| Crystal | Symmetry | System | Theory | Remark | Result |
|---|---|---|---|---|---|
| (110)-oriented tetragonal FeCo4Al3 surface | P4/mmm | film 6.0 angstroms in thickness | GGA-PBEsol | - | electronic DOS in a window of about ±0.2 eV centered on the Fermi energy 0.863 states/eV per atom; spin polarization near E_F -23.18 %; largest on-site spin moment 2.816 μB |
| tetragonal YVGe | P4/nmm | - | GGA-PBEsol | - | ΔH_f -0.61 eV per atom |
| trigonal AcCuTeO6 | P312 | - | HISS | - | largest on-site spin moment 1.146 μB |
| Cu5Zn2Al | - | thin film exposing the (100) face, film thickness ca. 7 Å, Miller indices {110} in the underlying tetragonal lattice, Sn substitution at the outermost Al positions | GAM | - | work function φ 4.25 eV |
| rhombohedral ordered Sc0.5In0.25Al0.25N | R3m | C_N (next to 3 Al and 3 In), 1 out of 16 | HSE | - | calculated ε(lowest unoccupied) − ε(highest occupied) 0.000 eV |
| Pt | - | thin film exposing the (111) face, ~9 Å thick, outermost Pt replaced by Co | HSE | - | calculated band gap E_g 0.00 eV |
| (10-10)-oriented hexagonal CoSn8 surface | P-62m | film 6.9 angstroms in thickness | r2SCAN+rVV10 | doubtful: it includes the strain energy of another functional's geometry | γ_surf 0.43 J m⁻² |
| MgNb2S4 | Pnnm | - | LDA | doubtful: it includes the strain energy of another functional's geometry | ΔH_f -1.43 eV per atom |
| monoclinic LaCuO3 | P2_1/c | Va_Cu[0], 40-atom supercell, elemental reference states | r2SCAN+D4 | - | formation energy 4.81 eV |
| monoclinic LiTlSSe | C2 | Cl_S, 1 out of 10 | HSE | doubtful: a missing or small moment may come from starting with too little spin, or none | calculated ε(lowest unoccupied) − ε(highest occupied) 0.000 eV |
| hexagonal CaAl2Si2 | P6_3/mmc | Va_Ca[0], 30-atom supercell, elemental reference states | PET-OMAD-S (machine-learned potential) | - | formation energy 3.12 eV |
| rhombohedral ordered Cs0.5K0.5OsF6 | R-3m | - | AM05 | doubtful | m_e* 6.62 mₑ |
| (11-20)-oriented rhombohedral Ba2PdAu6Si surface | R-3m | film 9.9 angstroms in thickness | r²SCAN | - | work function φ 3.99 eV |
| (010)-oriented monoclinic Y3FeAg surface | P2_1/m | film 5.7 angstroms in thickness | SG4 | - | electronic DOS in a window of about ±0.2 eV centered on the Fermi energy 0.977 states/eV per atom |
| (100)-oriented tetragonal BaRhPdSb2 surface | P4/nmm | film 9.4 angstroms in thickness | PET-MAD-S 1.6 (machine-learned potential) | - | γ_surf 0.73 J m⁻² |
| trigonal K3ScTa2O9 | P-3m1 | - | GGA-PBEsol | - | ΔH_f -2.51 eV per atom |